HSEsol+SOC run on NbPt₃Al₂ in P4/mmm finished: calculated band gap = 0.00 eV